According to DFT (PBEsol), GeSi₈C (R3m, rhombohedral) has an average DOS within approximately ±0.2 eV of the Fermi level of 0.093 states/eV per atom.
At the DFT-LDA level, Sn₃CdO₄ (Amm2, orthorhombic) shows an average DOS within approximately ±0.2 eV of the Fermi level of 0.078 states/eV per atom.
At the HSE03 level, CaAuMnSi₂ (I-4m2, tetragonal) shows an average DOS within approximately ±0.2 eV of the Fermi level of 0.207 states/eV per atom, a near-E_F spin polarization of 18.75 %, a modulus of rigidity (Hill average) of 49.98 GPa, a VRH Young's modulus of 125.5 GPa, a single-crystal elastic constant C11 of 156.2 GPa and a single-crystal elastic constant C12 of 33.36 GPa.
At the DFT-LDA level, MgIrGa (I4mm, tetragonal) shows an average DOS within approximately ±0.2 eV of the Fermi level of 0.396 states/eV per atom and an avg. Fermi velocity v_F of 3.492 10⁵ m/s.